Calculated properties

According to HSE06 ΔSCF on r²SCAN+rVV10 geometries, an O atom (bonded to H and O, and to Zn of the surface; donating an H bond to O) of intact adsorbed H2O2 on pristine surface of amorphous InGaZnO4 (adsorbed at an areal density of 0.86/nm²) (remark: not checked against measurements; one small patch, and a learned potential made the glass; at best metastable, as a reacted form is lower; less sure, as electrons probably drifted into a level that the hole pulls down) has an O 1s binding energy shift relative to the O atom bonded to H and O in gas-phase H2O2 of -1.30 eV.